DFT results

Compound	Space group	Functional	Result
C$_4$H$_4$BrN$_2$NaO$_3$	C2/c, #15	r2SCAN+rVV10 shifted to the HSE06 gap	direct absorption onset at α = 1 μm⁻¹ 4.51 eV; computed E$_{onset}$ − E$_g$ 0.04 eV; direct absorption onset at α = 10 μm⁻¹ 6.03 eV; direct contribution to the absorption coefficient at 589 nm 0.00 per μm; ideal PCE at 0.5 μm absorber thickness (direct transitions only) 0.0 %
Ni2ScAsO6	R3	r2SCAN+U	Ni 3d electron count per atom (filled states) 8.2; mean energy of the filled nickel 3d states measured from the valence band edge -2.62 eV; Sc 3d electron count per atom (filled states) 1.2; mean energy of the filled scandium 3d states measured from the valence band edge -3.60 eV; As 4s electron count per atom (filled states) 0.7; mean energy of the filled arsenic 4s states measured from the valence band edge -9.75 eV
Ge$_6$La$_5$	Cmmm, #65	r2SCAN	incompressibility 68 GPa
Ag$_5$LaMg$_4$	P4/mmm, #123	r2SCAN	avg. Bader vol. (La) 24.1 Å^3; avg. Bader vol. (Mg) 6.4 Å^3; avg. Bader vol. (Ag) 29.4 Å^3
Cu$_2$Se$_4$ThTl$_2$	C2/m, #12	r2SCAN+rVV10 shifted to the HSE06 gap	refractive index for 589 nm light polarised parallel to the b-axis 3.31; n (λ = 589 nm, E nearly ⊥ ab) 3.39; refractive index at 589 nm for light polarized at 9° to a 3.48
AgNiZn$_6$	P4/mmm, #123	r2SCAN	average partial charge on nickel by Bader partitioning -0.30 e; average partial charge on silver by Bader partitioning -0.36 e; average partial charge on zinc by Bader partitioning 0.11 e
Sr4Bi2N	I4/mmm	r2SCAN+rVV10	elastic modulus c$_{11}$ 74.3 GPa; elastic modulus c$_{12}$ 21.5 GPa; elastic modulus c$_{13}$ 24.2 GPa; elastic modulus c$_{33}$ 76.1 GPa; elastic modulus c$_{44}$ 14.3 GPa; elastic modulus c$_{66}$ 29.2 GPa
Cl$_6$Fr$_2$ScTl	Fm$\bar{3}$m, #225	r2SCAN+rVV10	hull distance 8 meV atom⁻¹; D$_{calc}$ 4.55 g/cm³; E$_{form}$ (SOC) -2.209 eV atom⁻¹
Ga2SbOCl7	P21/m	r2SCAN+rVV10	elastic modulus c$_{11}$ 17.9 GPa; elastic modulus c$_{12}$ 6.5 GPa; elastic modulus c$_{13}$ 7.9 GPa; elastic modulus c$_{22}$ 17.3 GPa; elastic modulus c$_{23}$ 6.7 GPa; elastic modulus c$_{33}$ 23.9 GPa
Cu$_2$F$_{11}$Sr	I4/mcm, #140	r2SCAN	energy offset ΔE to the next same-spin valence band 0.00 eV
Ca$_2$La$_3$Pt$_2$	C2/m, #12	r2SCAN	abs. cross section per particle volume (small sphere in water, 400–700 nm) 32 μm²/μm³; abs. cross section per particle volume (small sphere in water, 700–1350 nm) 5.6 μm²/μm³
Al$_2$Mg$_3$Pd$_4$	P$\bar{3}$m1, #164	r2SCAN	interband imaginary permittivity ε″ at 3 eV 8.4; interband imaginary permittivity ε″ at 5 eV 6.2
Pd$_2$Sb$_2$Sr	P2$_1$/m, #11	r2SCAN	real dielectric function ε$_1$(633 nm) -6.7; imaginary part of the dielectric function at 633 nm 8.0
MnCu14Al	Amm2	r2SCAN	computed bandgap 0.00 eV
Al$_2$IrNi$_2$PdTi$_2$	P$\bar{4}$m2, #115	r2SCAN	Pd 4d electron count per atom (filled states) 9.2; occupied Pd 4d band center relative to the Fermi level -4.46 eV; Al 3p electron count per atom (filled states) 2.6; occupied Al 3p band center relative to the Fermi level -3.89 eV
Au$_4$Zr	I4/m, #87	r2SCAN	width of the energy range where the principal components of Re ε differ in sign 0.00 eV; interband ε$_2$ averaged over 800–2500 nm 29
Al$_6$MnTi	P4/mmm, #123	r2SCAN	ρλ along the worst axis 103 ×10⁻¹⁶ Ω m²
Ag$_3$F$_6$I$_2$Mn	C2/m, #12	HSE06	computed bandgap 0.00 eV
AlSc$_2$Zr	I$\bar{4}$m2, #119	r2SCAN	formation enthalpy -0.23 eV atom⁻¹
Mg$_2$Ni$_9$O$_{13}$	C2/m, #12	r2SCAN+U	μ_0M_s 0.53 T; degree of spin polarisation at the Fermi energy 100 %
Ga$_5$InSn	P4/mmm, #123	r2SCAN	average partial charge on indium by Bader partitioning 0.20 e; average partial charge on gallium by Bader partitioning -0.06 e; average partial charge on tin by Bader partitioning 0.07 e
GaMn	I4$_1$/amd, #141	r2SCAN	interband imaginary permittivity ε″ at 3 eV 11; interband imaginary permittivity ε″ at 5 eV 14
Sm3Ir	Pnma	r2SCAN	unscreened plasma frequency 1.89 eV; RMS Fermi velocity 2.04 ×10⁵ m/s; interconnect figure of merit ρλ 30.3 ×10⁻¹⁶ Ω m²; ω$_p$,min 1.88 eV; largest principal plasma frequency 1.90 eV; product of resistivity and electron mean free path along the most favourable axis 29.8 ×10⁻¹⁶ Ω m²
As$_2$Rh$_4$Sr	P4$_2$/mnm, #136	r2SCAN	density of states at the Fermi energy 0.56 per eV per atom